DFT results

HSE06@PBE predicts that Ca3CdO4 [Cmmm] (-1.5% uniaxial strain along [100], other dimensions held) has a calculated smallest direct gap of 4.616 eV.